Task: estimate the r2SCAN+SOC result for Pb substituting for Ca (site 1 of 3) in Ca5Y3S8 (space group R-3m) (1 in 10).
Answer: substitutional energy 4.45 eV

Q: What does PET-OMat-S (machine-learned potential) give for substitutional gallium on the boron site (next to 2 As and 2 Sb) in B5P2As2Sb (space group Imm2) (1/25 substitution)?
A: The substitutional energy is 1.16 eV.

Q: What does mBEEF give for substitutional molybdenum on the zinc site in stannite copper zinc tin sulfide (1/5 substitution) (remark: doubtful: it includes the strain energy of another functional's geometry)?
A: The substitutional energy is 2.29 eV.

Q: What does r2SCAN give for In substituting for B (site 2 of 3) in AlB5N6 (space group C2) (1 in 20)?
A: The substitutional energy is 5.98 eV.

Q: What does OFR2 give for substitutional copper on the palladium site in PdAl (space group P213) (1/16 substitution) (remark: doubtful: it includes the strain energy of another functional's geometry)?
A: The substitutional energy is 1.12 eV.

Task: estimate the MACE-MPA-0 (machine-learned potential) result for substitutional zirconium on the hafnium site in Sc4Hf3TaN8 (space group R-3m) (1/6 substitution).
Answer: substitutional energy 0.28 eV

Q: What does r2SCAN give for substitutional indium on the mercury site in CdHgZnS3 (space group P21) (1/6 substitution)?
A: The substitutional energy is -0.14 eV.

Q: What does PBEsol give for substitutional vanadium on the titanium site in iron(III) titanate (space group C2/c) (1/4 substitution)?
A: The substitutional energy is 2.07 eV.

Task: estimate the r2SCAN result for substitutional platinum on the palladium site (9-fold site) in CaPd4Al6 (space group P-6m2) (1/12 substitution).
Answer: substitutional energy -0.88 eV

Q: What does r2SCAN+SOC give for substitutional gallium on the silicon site in Hf3Ni4Ge2Si2 (space group C2/m) (1/6 substitution) (remark: doubtful: it includes the strain energy of another functional's geometry)?
A: The substitutional energy is 0.82 eV.

Q: What does PBEsol give for Al substituting for Bi in La2BiO2 (space group I4/mmm) (1 in 5)?
A: The substitutional energy is 2.12 eV.

Q: What does r2SCAN give for Si substituting for P in In2Al3PAs4 (space group P1) (1 in 4)?
A: The substitutional energy is 2.39 eV.